monoclinic arsenic selenide in No. 14, Re_As defect, Wyckoff position 4e, coordinated by 3 Se at 2.43 Å on average; HSE06; shortest Re–As separation, defect charge -1 2.41 Å; off-center displacement of Re (charge state -1) 0.74 Å